- Si(100)-(2×1), with one H on each dimer atom, Mn atom (in C7H9Mn; bonded to 5 C, and to Si of the surface) of the adsorbed product of the step Si-H* + Mn(EtCp)2 → Si-Mn(EtCp)* + EtCpH, coverage 0.85 per nm²: r2SCAN ΔSCF on r2SCAN+rVV10 geometries (remark: not checked against measurements; the free molecule's spin state is unsure; the product may have lower forms; less sure, as electrons probably drifted into a level that the hole pulls down; about the mean of a spin-split line; less sure for a transition metal in a compound) core-level Mn 2p3/2 binding-energy shift (relative to Mn bonded to 8 C in gaseous Mn(MeCp)(CO)3) -0.64 eV, final-state (screening) part of the Mn 2p3/2 shift (relative to Mn bonded to 8 C in gaseous Mn(MeCp)(CO)3) -0.81 eV